the elementary step CoF₂* → CoF* + F* at the Co/Si-terminated (110) surface of CoSi₂ was studied in rev-vdW-DF2 (remark: this method missed its lab check), where its forward activation barrier from the adsorbed reactant equals 0.49 eV.

Within r²SCAN+rVV10//rev-vdW-DF2, the H-transfer step from adsorbed RuO₃(OH) to the Ru(101̄1) surface, RuO₃(OH)* → RuO₄* + H* (remark: the same calculation in rev-vdW-DF2 missed its lab check; a bond is so stretched that an adsorbate may be little more than its pieces; the barrier may be far too high, as the path may not begin at the reactant's lowest pose) is found to have a forward activation barrier from the adsorbed reactant of 1.28 eV.

the reaction Rh(C2H4)2(acac)* → Rh(C2H4)2* + acac* on Rh(111) precovered with 7.6 CO per nm² (1.57 nm² cell, acac: acetylacetonate) was studied in r²SCAN+rVV10//rev-vdW-DF2 (remark: the same calculation in rev-vdW-DF2 missed its lab check on clean surfaces' barriers; the barrier may be far too high, as the path may not begin at the reactant's lowest pose; DFT didn't follow the whole path; the slab's lower magnetic state isn't used), where its forward activation barrier from the adsorbed reactant equals 1.21 eV, its apparent activation energy relative to the gas-phase reactant equals -1.36 eV and its coverage-induced shift of the transition-state energy from its clean-surface value, both relative to the gas phase equals 1.20 eV.

IrCl(CO)₃* dissociation to Ir(CO)₃* + Cl* on C₂H₅/Ir(111) with 3.9 C₂H₅ species/nm² (1.03 nm² surface supercell) was studied in RPBE//rev-vdW-DF2 (remark: the layer rearranges into a higher form than its reference, and a lower one may exist; an adsorbed state may be short-lived; it may split as it lands; the saddle has no imaginary mode on a rigid slab; the reactant is unbound in this method, so this means little), where its forward activation barrier from the adsorbed reactant equals 0.16 eV.

Within rev-vdW-DF2, the reaction SiHF3* → SiHF2* + F* on Si-terminated HfSi(210) (axes b < c < a) (remark: this method missed its lab check) is found to have a forward activation barrier from the adsorbed reactant of 0.23 eV and an apparent activation energy relative to the gas-phase reactant of -0.81 eV.

adsorbed CH₂CCHCHCHCHCC splitting into adsorbed CCHCHCHCHCC and CH₂ on θ-CuAl₂(101) (Al/Cu-terminated) was studied in rev-vdW-DF2 (remark: this method missed its lab check; a much lower path may exist), where its forward activation barrier from the adsorbed reactant equals 1.66 eV.